Simulation summary

When monoclinic Mo2O5 (C2/c) is calculated with r2SCAN+U, the largest atomic moment is 0.64 μB, the magnetisation is 0.29 T, the size of the spin polarisation at Fermi level is 100 % and the lead of parallel spins over the best other order is 7 meV per magnetic atom.
When tetragonal CdMnGa4S8 (P-4) is calculated with r2SCAN+rVV10, the largest atomic moment is 4.21 μB, the magnetisation is 0.00 T and the lead of parallel spins over the best other order is -5 meV per magnetic atom.
When orthorhombic YCo2Pb (Pmma) is calculated with r2SCAN, the largest atomic moment is 2.01 μB, the magnetisation is 0.00 T, the size of the spin polarisation at Fermi level is 0.0 % and the lead of parallel spins over the best other order is -14 meV per magnetic atom.
When tetragonal FeCoP (P4/nmm) is calculated with r2SCAN, the largest atomic moment is 2.43 μB, the magnetisation is 0.00 T, the size of the spin polarisation at Fermi level is 0.0 % and the lead of parallel spins over the best other order is -14 meV per magnetic atom.